DFT results

formula, symmetry, system, method, remark, result
"EtOH adsorbed on hydroxylated monoclinic ZrO2(001), with 7.5 bridging OH per nm²", -, "coverage 0.93 per nm², intact", r²SCAN+rVV10, not checked against measurements, E_ads (negative for stable adsorption) -1.15 eV
YAG (Y3Al5O12), -, "point defect Cr_Al, at the 16a Wyckoff position with 6 O nearest neighbours, average distance 1.92 Å", DD-RSH-CAM, this method missed its lab check on levels, ZPL of the conduction-band-to-defect transition (initial charge state +1) 6.12 eV; reorganisation energy λ for electron capture by a centre of charge +1 1.12 eV; average phonon energy for electron capture in charge state +1 90 meV; lower bound on the HR factor for electron capture at charge +1 12.5; classical barrier for electron capture by multiphonon emission at a center of charge +1 5.58 eV; photoluminescence peak energy for radiative recombination of a conduction-band electron with the defect in charge state +1 5.00 eV
non-crystalline InGaZnO4 formed by cooling at 3 kelvin per picosecond, -, "Ga atom (bonded to 5 O; 3.72 Å from the defect) at interstitial H (charge -1; as a hydroxyl; nearest metals Zn at 2.5 Å, In at 2.6 Å, In at 2.7 Å, In at 2.7 Å and In at 2.7 Å)", DFT (r2SCAN), "such values missed their lab check; a learned potential made the glass; metals trap two of the electrons, and in HSE06 such forms are almost never as stable as charge +1; includes a lasting rearrangement of the glass", C_Q (e²qQ/h) of ⁷¹Ga 22.7 MHz; quadrupolar asymmetry parameter η_Q 0.20
ZrSiO4, "I4_1/amd, #141", "H_i–Vac_O, charge -3, C1 symmetry, local vibrational mode: the 3rd highest of 3, in a phonon gap", DFT (r2SCAN), may lie within the host's longitudinal optical band, "fraction of the mode's kinetic energy localized on the defect's H atom 0.55; modal KE fraction (nearby O, higher value of 2) 0.14; squared amplitude of the normalized mass-weighted eigenvector on a nearby O atom (smaller value of 2 such atoms) 0.12; normalized kinetic energy distribution (KED) weight in the mode for a neighboring O atom 2.16 Å away from the defect's H 0.05; angle between the c axis and the displacement of the defect H atom 25 deg"
nonpolar orthorhombic Pbcn polymorph of HfO2 at cation fractions of 3.12% Mg and 6.25% Ta, -, "zero external stress, random alloy modelled by one Hf29Ta2MgO64 SQS", r²SCAN+rVV10, -, average QTAIM atomic charge of Ta 3.06 e; average QTAIM atomic charge of Hf 2.74 e; average QTAIM atomic charge of Mg 1.77 e; average QTAIM atomic charge of O -1.36 e
amorphous Ga-Zn oxide (Ga:Zn = 1:5), -, "O atom (bonded to 4 Zn; 3.20 Å from the defect) at an O vacancy (charge 0; the missing O was bonded to 1 Ga and 3 Zn; nearest metals Zn at 1.6 Å, Ga at 1.6 Å, Zn at 2.4 Å, Zn at 2.4 Å and Ga at 3.2 Å)", LAK on r²SCAN geometries, such values missed their lab check; a learned potential made the glass, ¹⁷O quadrupolar coupling constant C_Q -1.79 MHz
conversion of Rh(PF3)* to PF3* and Rh* on the phosphorus-covered (6.0 atoms/nm²) (111) face of rhodium, -, 1.01 nm² of surface per periodic cell, rev-vdW-DF2, "this method missed its lab check on clean surfaces' barriers; the surface itself rearranges; the barrier may be too high, as the path starts above the reactants' lowest state", transition-state energy relative to the separately adsorbed products 0.91 eV
monoclinic As2Te3, -, point defect Mn_i, r²SCAN+rVV10, -, "Q_Bader(Mn), q = +2 0.96 e; Q_Bader(Mn), q = 0 0.88 e"
H2O2* → 2 OH* on CH2CHCH2-precovered Mo(110) (2.7 CH2CHCH2/nm²), -, 1.12 nm² of surface per periodic cell, r²SCAN+rVV10//rev-vdW-DF2, "the same calculation in rev-vdW-DF2 missed its lab check on clean surfaces' barriers; no saddle, as the path falls straight to the products; a reactant or product has no intact minimum", height of the proposed path's energy maximum above the individually adsorbed products 5.59 eV; energy of the highest point on the proposed path relative to the gas-phase reactant -0.76 eV
MnCl2 (10-14), -, "reaction Mn(CH3CN)2* + 2 Cl* → Mn vacancy + MnCl2(CH3CN)2(g) at a top Mn atom (originally bonded to 5 Cl), simulation cell with a 1.58 nm² cross-section parallel to the surface", ωB97M-V//r²SCAN+rVV10, not checked against measurements; a state may be metastable, E_des of the etch product 2.99 eV
Zr2Al2O7 with an amorphous structure, -, "reaction Zr-O + H2 → Zr-H + H-O of one molecule with one Zr-O bond, typical-bond average, N = 3", r²SCAN on r²SCAN+rVV10 geometries, "barely checked against measurements; a learned potential made the glass; probably about 0.2 eV too low, to judge by coupled cluster on molecules; the search is unsure in glasses with a metal; at some sites the attacked bond doesn't fully break; at some sites a higher saddle may lie on the way", ΔE‡ (relative to the separated gas molecule and glass) 2.49 eV
Ni2Al3, "P-3m1, #164", "vacancy-assisted Sb migration, initial configuration Sb on Ni site plus V(Ni), ground-state pair has Sb shifted to the Al site", optB86b-vdW on r²SCAN geometries, not checked against measurements; may not be converged with the cell's size; the host rearranges differently round the pair and the lone vacancy, "E_b(solute–vacancy), with E_b > 0 for attraction 1.46 eV"